Calculated properties

Crystal & Symmetry & Theory & Bulk elastic modulus [GPa] \\
\hline
Al4RbSb3Te2 & P-4m2 & r2SCAN+rVV10 & 40 \\